Simulation summary

We ran OFR2 on TiGa [P4/mmm] and found that its heat of formation is -0.08 eV per atom.
We ran DFT (r2SCAN) on Mg3Rh2Ni [Cmmm] and found that its heat of formation is -0.37 eV per atom.